Within WC, BeLi2SiTe4 [No. 82] is found to have a calculated smallest direct gap of 2.014 eV.
Within hybrid DFT (HSE06), RbICl [No. 8] is found to have a formation energy of -1.34 eV per atom.
VMn2 [No. 139] was studied in PET-OMat-S (machine-learned potential), where its bulk modulus equals 192 GPa.
CaMg2H6 [No. 123] (+0.8% biaxial strain in the (110) plane) was studied in DFT-LDA, where its lowest optical phonon at the zone centre (negative if imaginary) equals 155.8 cm⁻¹, its mean electronic relative permittivity equals 4.149 and its long-wavelength refractive index (mean over directions) equals 2.037.
Cd2AlBiO6 [R3] (on the lattice of Mg2AlBiO6) was studied in DFT (PBEsol), where its lowest optical phonon at the zone centre (negative if imaginary) equals 81.53 cm⁻¹.
Al3P2As [No. 119] (+2% biaxial strain in the (001) plane) was studied in DFT-LDA, where its calculated smallest direct gap equals 1.701 eV.
ordered Ba0.25Ca0.75S [No. 65] was studied in DFT (r2SCAN), where its longest distance from Ba to its first shell of neighbours equals 3.065 Å.
Within DFT (r2SCAN), ScCu4Cd [No. 216] (+1.2% biaxial strain in the (110) plane) is found to have a density of 7.875 g/cm³, a mean distance to the nearest neighbour of 2.606 Å, a shortest distance from Cu to its first shell of neighbours of 2.445 Å, a longest distance from Cu to its first shell of neighbours of 2.508 Å and a strain normal to the (110) plane of -0.843 %.
Within DFT (r2SCAN), Sc2TiGaC [No. 123] (remark: without LO-TO splitting) is found to have a highest zone-center phonon frequency of 615 cm⁻¹.
Within PBEsol+D3(BJ), Cu2CdSnSeSTe2 [No. 8] is found to have a volume of 24.9 Å³ per atom.
LiSeAsS [No. 6] was studied in DFT (PBEsol), where its bulk modulus equals 36 GPa.
CaZnGa2 [No. 63] was studied in SevenNet-0 (machine-learned potential) (remark: without LO-TO splitting), where its highest zone-center phonon frequency equals 175 cm⁻¹.
Ag2LaSi2 [No. 123] was studied in DFT (r2SCAN), where its resistivity at 300 K equals 15.0 μΩ cm.
BaSi2 [No. 191] (-2% biaxial strain in the (11-20) plane) was studied in M06-SX, where its calculated band gap equals 0.00 eV. As measured, unstrained BaSi2 (orthorhombic, BaSi2 type, Pnma) has a band gap of 1.3 eV (300 K, indirect; one of two listed values).
Within rSCAN, MgHfRuPt [No. 216] is found to have a density of states within about 0.2 eV of the Fermi level of 0.126 states/eV per atom.
Within hybrid DFT (HSE06), InAlO3 [No. 148] is found to have a calculated smallest direct gap of 4.520 eV.
Within Stillinger-Weber (force field), ordered Cd0.4Hg0.4Zn0.2Se [No. 44] is found to have a bulk modulus of 55 GPa.
CdBi2Te2Se2 [No. 5] was studied in hybrid DFT (HSE06) (remark: without LO-TO splitting), where its highest zone-center phonon frequency equals 167 cm⁻¹.
Within LDA (VWN), ordered Rb0.5Cs0.5YSe2 [No. 187] is found to have a mean electron effective mass of 0.52 electron masses.
BaLaSc2O6 [Fm-3m] was studied in hybrid DFT (HSE06), where its calculated band gap equals 0.00 eV.
Within evGW@r2SCAN, PbHgS2 [No. 26] (on the lattice of CdHgS2) is found to have a calculated smallest direct gap of 1.516 eV.
AsP [No. 164] (at 2 GPa) was studied in rVV10, where its lowest optical phonon at the zone centre (negative if imaginary) equals 44.88 cm⁻¹.
Within DFT (r2SCAN), AgGaSnS4 [No. 82] is found to have a lowest optical phonon at the zone centre (negative if imaginary) of 55.01 cm⁻¹, a mean electronic relative permittivity of 5.989 and a long-wavelength refractive index (mean over directions) of 2.447.
Within PET-OMAD-S (machine-learned potential), Nb5W3 [No. 123] is found to have a formation energy of -0.03 eV per atom.
Within PBEsol+DMFT, Pt2Ni3 [No. 166] is found to have a largest lasting moment of a d shell in the paramagnet of 0.479 μB, a largest instantaneous moment of a d shell of 1.059 μB and a mass enhancement of the quasiparticles of 2.337.
Within DFT (r2SCAN), MgIn2SnO6 [No. 146] (-0.5% uniaxial strain along [1-100]) is found to have an energy relative to the unstrained cell of 0.202 meV/atom and a uniaxial stress, positive in tension of -1.085 GPa.
TiIrCu [Cmcm] was studied in DFT (r2SCAN) (remark: without LO-TO splitting), where its highest zone-center phonon frequency equals 293 cm⁻¹.
ordered Cd0.25Zn0.5Hg0.25Se0.25Te0.75 [No. 8] (+2% biaxial strain in the (001) plane) was studied in hybrid DFT (HSE06), where its longest distance from Te to its first shell of neighbours equals 2.831 Å and its strain normal to the (001) plane equals -2.432 %.
Within DFT (r2SCAN), La2AuSi3 [P-6m2] is found to have a volume of 22.7 Å³ per atom.
Within DFT (r2SCAN), GeNi3Si2 [No. 99] (on the lattice of PtNi3Si2) is found to have a mean distance to the nearest neighbour of 2.371 Å and a mean distance from the Ge site to its 13 nearest neighbours of 2.737 Å.
Cd3STe2 [No. 36] was studied in SG4, where its volume equals 30.7 Å³ per atom.
Within DFT (r2SCAN), CaMnF6 [No. 148] (+0.5% biaxial strain in the (0001) plane) (remark: doubtful: it relaxed to a cell whose proportions differ from the given one's by over 8%) is found to have a calculated band gap of 3.58 eV.